Formula & Case & Functional & Remark & Ir–H bond length [Å] & min. Ir-Ir bond distance [Å] & Maximum Ir–Ir bond length [Å] & Interatomic distance of the Ir-C bond (substrate to adsorbate) [Å] \\
\hline
clean Ir(111) & surface Ir atom (bonded to H and 9 Ir, and to C of the adsorbate; level with the adsorbate-free surface's top heavy atom) beside reacted BMe3 (split into C2H6B (on Ir) and CH3 (on Ir)), coverage 0.98 per nm² & r2SCAN+rVV10 & other products may be lower & 1.83 & 2.67 & 2.78 & 2.34 \\